DFT results

formula  symmetry  functional  remark  net spin moment [μ_B/atom]
Y2UFe6Ru3B6  R-3m  r²SCAN  -  0.50
ScMoN3  C2/m  r²SCAN  -  0.00
Zr2WCrB2N2  Amm2  r²SCAN  -  0.00
CeY2H6  I4/mmm  r²SCAN  the magnetic order is undecided  0.00
LaPtPO  P-1  r2SCAN+rVV10  -  0.00
Cs4TlAgMn2Cl12  Cmmm  HSE06  the magnetic order is undecided  0.40
Cu3HgMnSbO6  C2  r2SCAN+U  the magnetic order is undecided  0.00
ScIn3O3  P31m  r²SCAN  -  0.00
Sc2Ag3Ge3  Amm2  r²SCAN  -  0.00
Mn2NiGa  P4/nmm  r²SCAN  -  0.00
KNaTiF6  P212121  r²SCAN  -  0.00
SrNb2  Cmcm  r²SCAN  -  0.00
Sc2RuZn  P4/mmm  r2SCAN+rVV10  -  0.00
AgZnAlO3  P4/nmm  r²SCAN  -  0.00
NiPd6Se4  P21  r²SCAN  the magnetic order is undecided  0.00
PdScAlTe5  P3m1  r2SCAN+rVV10  -  0.00
TaW2N5  Cmcm  r²SCAN  -  0.00
NiV2O5  C2/c  r2SCAN+U  -  0.00
Cs2NiO3  Cmcm  r²SCAN  -  0.00
Sr3NiO4  I-43m  r2SCAN+U  the magnetic order is undecided  0.25
Sr2CuTaO6  Fm-3m  r2SCAN+U  -  0.00
B2 ScCu  Pm-3m  r²SCAN  -  0.00
MgSi3S2  R-3m  r²SCAN  -  0.00
LaCo2Al  Pmmn  r²SCAN  -  0.81